DFT results

Task: estimate the r2SCAN result for an In atom (bonded to 5 O at 2.07 to 2.21 Å) in low-density non-crystalline InGaZnO4 (mass density 5.24 g/cm³) (defect-free quenched configuration #2) (remark: such values missed their lab check, which had only other elements; a learned potential made the glass).
Answer: ¹¹⁵In quadrupole coupling C_Q (eQV_zz/h) -101 MHz and quadrupole asymmetry parameter η 0.34